{"formula": "orthorhombic MnAl₆", "xc": "r2SCAN meta-GGA", "site magnetic moment (max.) [μB]": 1.63, "net magnetization [T]": 0.00, "absolute spin polarisation at the Fermi level [%]": 0.0, "lowest energy among non-FM spin configurations, referenced to FM [meV per magnetic atom]": -39}